DFT results

low-cristobalite SiO2(101) (single-silanol coverage: 4.9 nm⁻²), band of the bend of OH bonded to Si (mixed with the Si-O stretch of OH bonded to Si; motion of the slab's own bonds; the 3rd highest in wavenumber of 3 such; one mode per cell) at the reacting site after the step Ta-O-H* + HfCl4 → Ta-O-HfCl3* + HCl (earlier: TaCl5 binds at O-H and loses Cl as HCl, then H2O replaces the grafted group's Cl with OH, releasing HCl (four times)), 1.6 nm² cell | PBEsol (remark: not checked against measurements; the product may have lower forms) | IR intensity per cell from the dynamic dipole normal to the surface: 57 km/mol
bare Si(001) slab with the (2×1) reconstruction, band of the Si-O stretch of OH bonded to Si (mixed with the motion of the slab's own bonds; bend of OH bonded to Si; one mode per cell) at the reacting site after the step H2O(g) → OH* + H* (at the two atoms of one dimer (bare Si and bare Ge)), 2.4 nm² cell | r2SCAN+rVV10 (remark: not checked against measurements; the product may have lower forms) | IR intensity per cell from the dynamic dipole normal to the surface: 0.6 km/mol